Relaxed structures from a DFT study of C on Al's site at the threading edge (a-type) dislocation in AlN (P63mc)

They can include metastable forms and reference structures, such as a clean host or a free molecule. Learned potentials proposed many of the starting structures, and made any amorphous part.

The defect in the dipole's cell (Al339CN340, charge +1), relaxed in r2SCAN:
680
Lattice="26.4386 0 -0.0002 1.6211 26.9622 -0.0001 0 0 9.9566" pbc="T T T"
Al 13.465 16.892 -0.001
Al 7.516 17.008 0.007
Al 10.434 17.009 0.007
Al 20.935 19.042 0
Al 23.452 19.019 0.002
Al 5.936 19.673 0.009
C 8.975 19.668 0.009
Al 12.008 19.683 0.009
Al 20.373 21.89 0.014
Al 23.945 21.863 0.008
Al 7.364 22.253 0.004
Al 10.586 22.267 0.004
N 8.975 19.672 1.578
N 8.981 9.066 1.821
N 22.189 16.231 1.839
N 18.918 0.205 1.898
N 22.189 0.177 1.898
N 15.619 0.341 1.899
N 25.485 0.26 1.898
N 2.376 0.414 1.897
N 12.292 0.532 1.9
N 5.7 0.581 1.899
N 8.994 0.643 1.901
N 20.569 2.831 1.893
N 23.811 2.843 1.894
N 0.647 2.936 1.895
N 17.321 2.903 1.896
N 3.962 3.101 1.897
N 14.029 3.057 1.898
N 7.324 3.3 1.901
N 10.677 3.277 1.901
N 19.005 5.521 1.891
N 22.19 5.486 1.889
N 25.384 5.53 1.891
N 15.799 5.635 1.897
N 2.171 5.655 1.896
N 12.525 5.844 1.905
N 5.465 5.872 1.905
N 8.982 6.249 1.931
N 20.658 8.19 1.881
N 23.726 8.191 1.881
N 17.612 8.285 1.882
N 26.78 8.29 1.882
N 3.336 8.481 1.879
N 14.623 8.467 1.88
N 11.751 8.742 1.858
N 6.205 8.769 1.856
N 22.191 10.885 1.872
N 19.208 10.955 1.874
N 25.177 10.953 1.873
N 1.682 11.146 1.877
N 16.268 11.145 1.878
N 4.586 11.396 1.872
N 13.365 11.384 1.873
N 7.483 11.636 1.859
N 10.476 11.629 1.86
N 20.715 13.609 1.863
N 23.666 13.603 1.862
N 17.803 13.819 1.874
N 26.581 13.809 1.873
N 3.053 14.05 1.877
N 14.894 14.05 1.878
N 5.985 14.261 1.872
N 8.978 14.325 1.874
N 11.968 14.259 1.872
N 19.328 16.474 1.866
N 25.053 16.454 1.864
N 1.514 16.708 1.877
N 16.427 16.72 1.879
N 4.466 16.9 1.883
N 13.48 16.906 1.884
N 7.472 16.993 1.875
N 10.479 16.995 1.875
N 20.904 19.131 1.854
N 23.481 19.114 1.854
N 18.067 19.374 1.876
N 26.304 19.351 1.874
N 2.847 19.522 1.88
N 15.089 19.542 1.881
N 5.895 19.644 1.881
N 12.05 19.655 1.882
N 23.936 21.832 1.906
N 20.393 21.854 1.905
N 27.324 22.045 1.898
N 17.026 22.086 1.899
N 4.158 22.207 1.896
N 13.775 22.243 1.897
N 7.371 22.292 1.888
N 10.578 22.306 1.888
N 22.168 24.469 1.903
N 25.498 24.538 1.902
N 18.84 24.586 1.903
N 2.404 24.713 1.898
N 15.51 24.786 1.899
N 5.716 24.861 1.894
N 8.976 24.944 1.9
N 12.223 24.916 1.896
Al 7.444 18.774 2.408
Al 10.505 18.776 2.409
Al 22.191 20.658 2.373
Al 8.977 21.46 2.4
Al 18.933 2.014 2.473
Al 22.19 1.985 2.473
Al 15.65 2.148 2.474
Al 25.462 2.062 2.474
Al 2.333 2.213 2.474
Al 12.324 2.345 2.475
Al 5.67 2.392 2.475
Al 8.997 2.465 2.475
Al 20.59 4.63 2.475
Al 23.794 4.641 2.475
Al 0.583 4.733 2.476
Al 17.379 4.703 2.476
Al 3.856 4.893 2.479
Al 14.127 4.855 2.478
Al 7.223 5.1 2.496
Al 10.787 5.072 2.501
Al 19.104 7.318 2.478
Al 22.192 7.282 2.477
Al 25.284 7.326 2.478
Al 1.911 7.448 2.481
Al 16.049 7.431 2.481
Al 4.902 7.639 2.483
Al 13.06 7.616 2.484
Al 7.718 7.943 2.492
Al 10.229 7.921 2.489
Al 20.681 9.979 2.476
Al 23.702 9.98 2.476
Al 17.683 10.08 2.478
Al 26.705 10.084 2.477
Al 3.217 10.279 2.477
Al 14.737 10.268 2.477
Al 6.114 10.541 2.474
Al 11.839 10.521 2.474
Al 8.978 10.764 2.473
Al 19.207 12.737 2.474
Al 22.189 12.661 2.472
Al 25.174 12.733 2.474
Al 1.666 12.94 2.475
Al 16.283 12.942 2.475
Al 4.578 13.181 2.476
Al 13.372 13.172 2.476
Al 7.494 13.382 2.48
Al 10.46 13.377 2.48
Al 20.701 15.37 2.47
Al 23.674 15.363 2.47
Al 17.809 15.611 2.474
Al 26.573 15.597 2.473
Al 3.04 15.84 2.478
Al 14.905 15.842 2.478
Al 5.986 16.027 2.484
Al 11.963 16.026 2.485
Al 8.976 16.083 2.494
Al 22.187 17.96 2.452
Al 24.961 18.235 2.465
Al 19.417 18.261 2.466
Al 1.405 18.5 2.475
Al 16.531 18.515 2.476
Al 4.395 18.68 2.482
Al 13.547 18.687 2.483
Al 18.625 21.113 2.452
Al 25.72 21.082 2.45
Al 2.571 21.294 2.469
Al 15.354 21.317 2.471
Al 5.783 21.422 2.487
Al 12.162 21.435 2.487
Al 23.844 23.634 2.465
Al 20.486 23.655 2.464
Al 27.211 23.832 2.471
Al 17.131 23.878 2.471
Al 4.088 23.997 2.474
Al 13.841 24.038 2.475
Al 7.359 24.09 2.477
Al 10.594 24.106 2.478
Al 22.17 26.291 2.471
Al 25.47 26.348 2.472
Al 18.869 26.399 2.472
Al 2.36 26.509 2.474
Al 15.545 26.591 2.473
Al 5.687 26.664 2.473
Al 12.245 26.726 2.473
Al 8.977 26.755 2.475
N 7.688 7.85 4.343
N 10.261 7.834 4.344
N 8.977 10.737 4.331
N 20.688 15.342 4.346
N 23.686 15.335 4.345
N 22.186 17.901 4.31
N 19.412 18.227 4.347
N 24.966 18.199 4.345
N 7.463 18.785 4.309
N 10.487 18.785 4.31
N 8.977 21.446 4.313
N 18.931 2.033 4.385
N 22.191 2.004 4.384
N 25.465 2.086 4.384
N 2.336 2.239 4.386
N 15.646 2.171 4.387
N 5.675 2.416 4.39
N 12.316 2.369 4.391
N 8.996 2.485 4.392
N 20.591 4.642 4.379
N 0.58 4.749 4.381
N 17.382 4.715 4.381
N 23.794 4.655 4.379
N 3.852 4.913 4.386
N 14.129 4.873 4.387
N 7.235 5.128 4.394
N 10.765 5.106 4.394
N 19.108 7.316 4.37
N 22.192 7.283 4.37
N 25.28 7.326 4.37
N 1.897 7.44 4.369
N 16.062 7.421 4.37
N 4.87 7.613 4.363
N 13.091 7.59 4.364
N 20.678 9.97 4.364
N 23.705 9.972 4.364
N 17.676 10.065 4.366
N 26.712 10.07 4.365
N 14.73 10.248 4.367
N 3.224 10.26 4.366
N 6.119 10.514 4.355
N 11.834 10.495 4.357
N 22.189 12.646 4.357
N 19.192 12.718 4.359
N 25.188 12.715 4.359
N 1.683 12.921 4.365
N 16.265 12.921 4.366
N 4.595 13.163 4.365
N 13.354 13.154 4.366
N 7.503 13.368 4.356
N 10.45 13.363 4.357
N 17.795 15.589 4.362
N 26.587 15.576 4.36
N 3.055 15.824 4.368
N 14.89 15.825 4.369
N 6.002 16.023 4.371
N 11.947 16.021 4.372
N 8.976 16.087 4.376
N 1.404 18.487 4.37
N 16.531 18.501 4.371
N 4.405 18.678 4.379
N 13.537 18.683 4.379
N 22.186 20.716 4.421
N 18.632 21.12 4.395
N 25.709 21.091 4.395
N 2.568 21.305 4.389
N 15.356 21.325 4.389
N 5.793 21.426 4.393
N 12.152 21.437 4.392
N 20.483 23.682 4.391
N 23.845 23.659 4.391
N 17.127 23.9 4.389
N 27.213 23.857 4.388
N 4.094 24.017 4.387
N 7.364 24.098 4.388
N 10.592 24.112 4.388
N 13.836 24.053 4.387
N 22.169 26.312 4.39
N 18.863 26.422 4.389
N 25.473 26.372 4.388
N 2.365 26.537 4.387
N 15.537 26.615 4.389
N 5.693 26.687 4.388
N 12.241 26.743 4.388
N 8.979 26.773 4.387
Al 12.538 5.85 4.939
Al 5.449 5.881 4.938
Al 8.978 6.304 4.861
Al 8.979 9.004 4.942
Al 8.975 19.679 4.937
Al 18.916 0.23 4.962
Al 22.19 0.203 4.962
Al 25.486 0.291 4.962
Al 2.375 0.448 4.963
Al 15.617 0.37 4.962
Al 5.699 0.611 4.961
Al 12.292 0.56 4.961
Al 8.995 0.668 4.96
Al 17.322 2.924 4.961
Al 20.569 2.851 4.961
Al 23.811 2.866 4.961
Al 0.645 2.964 4.96
Al 3.959 3.13 4.958
Al 14.03 3.082 4.958
Al 7.323 3.328 4.953
Al 10.677 3.306 4.952
Al 19.01 5.531 4.96
Al 22.19 5.497 4.96
Al 25.379 5.543 4.959
Al 15.811 5.644 4.956
Al 2.159 5.667 4.955
Al 20.659 8.187 4.963
Al 23.725 8.189 4.963
Al 17.615 8.276 4.964
Al 26.776 8.283 4.963
Al 14.631 8.449 4.965
Al 3.328 8.464 4.964
Al 6.208 8.73 4.956
Al 11.748 8.704 4.956
Al 19.201 10.939 4.965
Al 22.191 10.873 4.964
Al 25.183 10.938 4.965
Al 1.691 11.125 4.964
Al 16.259 11.122 4.965
Al 4.597 11.369 4.964
Al 13.355 11.356 4.964
Al 7.493 11.602 4.963
Al 10.465 11.595 4.963
Al 20.707 13.587 4.964
Al 23.672 13.582 4.964
Al 17.792 13.795 4.963
Al 26.592 13.786 4.963
Al 3.065 14.025 4.966
Al 14.882 14.023 4.966
Al 5.995 14.235 4.971
Al 11.957 14.231 4.971
Al 8.978 14.302 4.968
Al 22.189 16.2 4.96
Al 19.326 16.444 4.961
Al 25.055 16.423 4.962
Al 1.515 16.686 4.967
Al 16.426 16.697 4.968
Al 4.464 16.881 4.972
Al 13.481 16.884 4.972
Al 7.469 17 4.965
Al 10.482 17.001 4.965
Al 20.938 19.042 4.978
Al 23.45 19.02 4.981
Al 18.102 19.348 4.974
Al 26.269 19.326 4.974
Al 2.825 19.516 4.976
Al 15.11 19.533 4.977
Al 5.901 19.632 4.965
Al 12.044 19.641 4.965
Al 20.374 21.891 4.993
Al 23.944 21.863 4.987
Al 17.035 22.106 4.97
Al 27.314 22.068 4.97
Al 4.147 22.228 4.97
Al 7.387 22.305 4.959
Al 10.563 22.318 4.959
Al 13.786 22.26 4.97
Al 22.168 24.495 4.965
Al 18.837 24.614 4.965
Al 25.499 24.568 4.965
Al 2.4 24.745 4.966
Al 15.512 24.813 4.965
Al 5.711 24.891 4.968
Al 12.228 24.941 4.967
Al 8.977 24.974 4.965
N 11.751 8.743 6.837
N 6.205 8.769 6.834
N 8.981 9.066 6.8
N 22.191 10.885 6.85
N 7.484 11.637 6.838
N 10.476 11.631 6.839
N 20.715 13.609 6.841
N 23.666 13.603 6.841
N 22.189 16.231 6.818
N 19.328 16.474 6.845
N 25.053 16.454 6.843
N 20.904 19.131 6.833
N 23.481 19.114 6.833
N 8.975 19.677 6.807
N 18.918 0.205 6.877
N 22.189 0.177 6.876
N 15.618 0.34 6.878
N 25.486 0.259 6.876
N 2.378 0.412 6.877
N 12.29 0.53 6.88
N 5.7 0.581 6.878
N 8.994 0.643 6.88
N 20.569 2.83 6.872
N 23.811 2.842 6.872
N 0.647 2.936 6.874
N 17.321 2.902 6.874
N 3.962 3.101 6.876
N 14.028 3.057 6.877
N 7.324 3.3 6.879
N 10.677 3.277 6.88
N 19.005 5.521 6.869
N 22.19 5.486 6.867
N 25.384 5.53 6.869
N 15.799 5.635 6.875
N 2.171 5.655 6.875
N 12.524 5.844 6.883
N 5.466 5.873 6.883
N 8.982 6.249 6.909
N 20.658 8.19 6.859
N 23.726 8.191 6.859
N 17.612 8.285 6.86
N 26.78 8.29 6.86
N 3.336 8.482 6.858
N 14.623 8.468 6.859
N 19.208 10.955 6.852
N 25.177 10.953 6.852
N 1.683 11.146 6.855
N 16.268 11.145 6.856
N 4.587 11.397 6.852
N 13.365 11.385 6.853
N 17.803 13.819 6.853
N 26.581 13.809 6.851
N 3.054 14.05 6.856
N 14.893 14.051 6.857
N 5.987 14.266 6.857
N 8.978 14.33 6.85
N 11.966 14.264 6.858
N 1.515 16.708 6.856
N 16.426 16.72 6.857
N 4.465 16.899 6.858
N 13.481 16.905 6.859
N 7.47 17.028 6.872
N 10.481 17.03 6.873
N 18.065 19.374 6.856
N 26.306 19.351 6.854
N 2.852 19.522 6.866
N 15.083 19.541 6.867
N 5.925 19.628 6.875
N 12.021 19.639 6.875
N 23.936 21.832 6.885
N 20.392 21.854 6.884
N 27.326 22.045 6.877
N 17.024 22.086 6.878
N 4.162 22.205 6.872
N 13.771 22.241 6.873
N 7.403 22.278 6.882
N 10.545 22.292 6.883
N 22.168 24.469 6.882
N 25.498 24.538 6.881
N 18.84 24.585 6.882
N 2.405 24.711 6.876
N 15.508 24.785 6.878
N 5.72 24.857 6.879
N 8.976 24.947 6.874
N 12.219 24.911 6.881
Al 20.701 15.37 7.449
Al 23.674 15.363 7.449
Al 22.187 17.96 7.43
Al 24.962 18.234 7.444
Al 19.416 18.261 7.445
Al 22.191 20.658 7.353
Al 18.623 21.113 7.431
Al 25.721 21.082 7.43
Al 2.574 21.295 7.448
Al 15.35 21.318 7.449
Al 5.792 21.418 7.445
Al 12.152 21.431 7.446
Al 23.844 23.634 7.443
Al 20.486 23.655 7.443
Al 27.212 23.831 7.449
Al 17.13 23.878 7.45
Al 22.17 26.291 7.449
Al 18.933 2.014 7.452
Al 22.19 1.985 7.452
Al 15.65 2.148 7.453
Al 25.463 2.062 7.453
Al 2.334 2.212 7.453
Al 12.323 2.344 7.454
Al 5.67 2.391 7.453
Al 8.997 2.464 7.453
Al 20.59 4.63 7.453
Al 23.794 4.641 7.453
Al 0.583 4.732 7.455
Al 17.379 4.703 7.454
Al 3.856 4.893 7.457
Al 14.127 4.855 7.457
Al 7.223 5.1 7.474
Al 10.787 5.072 7.479
Al 19.104 7.318 7.456
Al 22.192 7.282 7.455
Al 25.284 7.326 7.456
Al 1.911 7.448 7.459
Al 16.048 7.431 7.459
Al 4.902 7.639 7.462
Al 13.06 7.616 7.462
Al 7.718 7.944 7.47
Al 10.229 7.921 7.467
Al 20.681 9.979 7.454
Al 23.703 9.98 7.454
Al 17.683 10.08 7.456
Al 26.705 10.084 7.456
Al 3.217 10.28 7.455
Al 14.737 10.269 7.456
Al 6.114 10.542 7.453
Al 11.839 10.522 7.452
Al 8.978 10.765 7.451
Al 19.207 12.737 7.453
Al 22.189 12.661 7.451
Al 25.175 12.733 7.452
Al 1.667 12.941 7.453
Al 16.282 12.942 7.454
Al 4.579 13.184 7.455
Al 13.371 13.175 7.455
Al 7.496 13.385 7.459
Al 10.458 13.38 7.459
Al 17.809 15.611 7.452
Al 26.573 15.597 7.451
Al 3.043 15.84 7.455
Al 14.902 15.843 7.456
Al 5.991 16.04 7.457
Al 11.958 16.039 7.458
Al 8.976 16.093 7.453
Al 1.41 18.499 7.454
Al 16.526 18.515 7.455
Al 4.411 18.679 7.454
Al 13.531 18.686 7.454
Al 7.49 18.804 7.47
Al 10.459 18.806 7.471
Al 8.976 21.402 7.467
Al 4.09 23.994 7.452
Al 13.839 24.035 7.453
Al 7.37 24.078 7.45
Al 10.583 24.094 7.451
Al 25.47 26.348 7.45
Al 18.868 26.398 7.45
Al 2.361 26.507 7.452
Al 15.544 26.59 7.452
Al 5.691 26.66 7.452
Al 12.242 26.723 7.452
Al 8.977 26.753 7.452
N 19.108 7.316 9.349
N 22.192 7.283 9.348
N 25.281 7.326 9.348
N 1.897 7.44 9.347
N 16.061 7.421 9.348
N 4.87 7.613 9.341
N 13.09 7.59 9.343
N 10.261 7.835 9.322
N 7.688 7.851 9.322
N 20.678 9.97 9.342
N 23.705 9.972 9.342
N 17.675 10.065 9.344
N 26.713 10.07 9.343
N 3.225 10.262 9.344
N 14.728 10.25 9.345
N 6.119 10.516 9.333
N 11.833 10.496 9.335
N 8.977 10.739 9.31
N 22.189 12.647 9.335
N 19.191 12.718 9.338
N 25.19 12.716 9.337
N 1.687 12.923 9.343
N 16.261 12.923 9.344
N 4.601 13.173 9.344
N 13.348 13.163 9.345
N 7.504 13.372 9.334
N 10.449 13.366 9.335
N 20.686 15.342 9.325
N 23.687 15.336 9.324
N 17.789 15.59 9.34
N 26.593 15.577 9.339
N 3.069 15.83 9.348
N 14.875 15.832 9.349
N 6.03 16.064 9.347
N 8.976 16.082 9.335
N 11.919 16.061 9.347
N 22.186 17.901 9.288
N 19.406 18.227 9.326
N 24.972 18.199 9.323
N 1.422 18.487 9.349
N 18.931 2.033 9.363
N 22.191 2.004 9.362
N 25.466 2.085 9.362
N 2.34 2.234 9.364
N 15.645 2.17 9.365
N 5.676 2.411 9.369
N 12.313 2.365 9.37
N 8.995 2.48 9.37
N 20.591 4.642 9.357
N 0.581 4.748 9.359
N 17.382 4.715 9.36
N 23.795 4.655 9.357
N 3.853 4.912 9.364
N 14.128 4.872 9.365
N 7.235 5.127 9.372
N 10.764 5.105 9.372
N 16.513 18.501 9.35
N 4.464 18.684 9.354
N 13.477 18.69 9.354
N 7.696 18.926 9.445
N 10.253 18.928 9.445
N 22.186 20.716 9.399
N 18.629 21.119 9.374
N 25.712 21.09 9.374
N 2.572 21.303 9.366
N 15.352 21.324 9.367
N 5.786 21.429 9.353
N 12.159 21.439 9.353
N 20.483 23.682 9.37
N 23.845 23.659 9.37
N 17.125 23.899 9.368
N 27.215 23.856 9.366
N 4.096 24.014 9.365
N 7.391 24.045 9.364
N 10.567 24.06 9.364
N 13.834 24.05 9.365
N 22.169 26.311 9.368
N 18.863 26.421 9.368
N 25.474 26.372 9.366
N 2.367 26.535 9.365
N 15.536 26.614 9.367
N 5.702 26.672 9.366
N 12.232 26.73 9.367
N 8.979 26.757 9.367
N 8.976 21.158 9.451
Al 8.978 6.304 9.84
Al 18.916 0.23 9.94
Al 22.19 0.203 9.94
Al 25.487 0.291 9.94
Al 2.38 0.442 9.94
Al 15.616 0.369 9.94
Al 5.702 0.606 9.941
Al 12.288 0.554 9.939
Al 8.992 0.663 9.94
Al 17.321 2.924 9.939
Al 20.569 2.85 9.939
Al 23.812 2.865 9.939
Al 0.647 2.962 9.938
Al 3.961 3.128 9.937
Al 14.028 3.081 9.937
Al 7.323 3.326 9.931
Al 10.675 3.305 9.931
Al 19.01 5.531 9.938
Al 22.191 5.497 9.938
Al 25.379 5.542 9.937
Al 15.81 5.644 9.934
Al 2.159 5.667 9.933
Al 12.537 5.85 9.918
Al 5.449 5.881 9.917
Al 20.659 8.187 9.941
Al 23.725 8.189 9.941
Al 17.615 8.277 9.942
Al 26.776 8.283 9.942
Al 14.63 8.45 9.943
Al 3.328 8.466 9.942
Al 6.208 8.731 9.934
Al 11.748 8.705 9.934
Al 8.979 9.006 9.92
Al 19.201 10.94 9.943
Al 22.191 10.874 9.942
Al 25.184 10.938 9.943
Al 1.692 11.126 9.943
Al 16.258 11.123 9.943
Al 4.599 11.374 9.941
Al 13.353 11.36 9.942
Al 7.492 11.605 9.941
Al 10.466 11.597 9.941
Al 20.706 13.587 9.943
Al 23.673 13.582 9.943
Al 17.79 13.795 9.942
Al 26.594 13.786 9.942
Al 3.069 14.028 9.945
Al 14.878 14.027 9.945
Al 11.949 14.247 9.944
Al 6.003 14.252 9.944
Al 8.978 14.302 9.947
Al 22.189 16.2 9.938
Al 19.323 16.443 9.94
Al 25.058 16.423 9.94
Al 1.523 16.686 9.946
Al 16.418 16.697 9.947
Al 2.849 19.516 9.949
Al 15.086 19.533 9.95
Al 17.033 22.105 9.949
Al 27.315 22.067 9.948
Al 4.144 22.228 9.949
Al 13.789 22.26 9.949
Al 22.168 24.495 9.943
Al 18.836 24.613 9.944
Al 25.5 24.568 9.943
Al 2.402 24.744 9.944
Al 15.51 24.812 9.943
Al 5.72 24.873 9.942
Al 12.219 24.924 9.942
Al 8.977 24.955 9.949
Al 4.48 16.889 9.955
Al 18.092 19.348 9.951
Al 26.278 19.325 9.951
